Calculated properties

With a mean-field microkinetic model on optB88-vdW//rev-vdW-DF2 (worse than guessing on published processes), we obtain for thermal ALD of Ni on Ni(111) from Ni(CH2CHCH2)Cp, then N2O (doses: 10 Pa for 2 s then 100 Pa for 10 s, with 5 s purges) (remark: this model missed its lab check; the model has no sink for the precursor's carbon, so any that stays limits growth; self-limited growth) a net Ni growth per cycle (300 °C) of 2.5 atoms/nm² and a net Ni growth per cycle (400 °C) of 3.0 atoms/nm².
Calculations on thermal atomic layer deposition of NiSi on the mixed Ni/Si-terminated (010) surface of NiSi, indexed with b < a < c, using alternating Ni(Me-amd)2 and SiH2Cl2 pulses, Ni(Me-amd)2 first (doses: 10 Pa for 2 s then 100 Pa for 10 s, with 5 s purges, Me-amd: N,N'-dimethylacetamidinate) with a mean-field microkinetic model on r2SCAN+rVV10//rev-vdW-DF2 (worse than guessing on published processes) (remark: this model missed its lab check; growth from the precursor alone may be false; the precursor already loosens a ligand as it lands; the model has no sink for the precursor's carbon, so any that stays limits growth; some by-products' volatility is assumed; saturation is unsure, as dense layers rebuild the surface; self-limited growth, off the film's composition, with solid Si3N4 favoured) yield a net Ni growth per cycle (100 °C) of 0.30 atoms/nm² and a net Si growth per cycle (100 °C) of 0.15 atoms/nm².